Calculated properties

TaNi2Ge3 (P4/mmm) / LDA / density of states within about 0.4 eV of the Fermi level: 0.549 states/eV per atom